Q: What does DFT (PBEsol) give for Sr2InTaO6 (space group C2/m) (biaxially strained by +3% in the (100) plane, cell otherwise fixed)?
A: The strain energy is 25.52 meV per atom and the average in-plane stress (tensile positive) is 9.699 GPa.